Simulation summary

A Zn atom (neighbours O at 1.91, 1.97 and 2.03 Å; H at 1.67 Å; nearest metal Ga at 3.08 Å; 1.58 Å from the defect) at an O vacancy holding one H (charge -1; as H on metal; the missing O was bonded to 2 In, 1 Ga and 1 Zn; nearest metals Zn at 1.6 Å, Ga at 2.2 Å, In at 2.4 Å, Ga at 3.1 Å and In at 3.3 Å) in amorphous InGaZnO4 was studied in LAK ΔSCF on r2SCAN geometries (remark: not checked against measurements; a learned potential made the glass; metals trap two of the electrons, and in HSE06 such forms are almost never as stable as charge +1; without the cell's charged background, about 0.2 eV higher per unit of positive charge), where its Zn 2p binding energy relative to the average for zinc in the defect-free film equals -0.16 eV.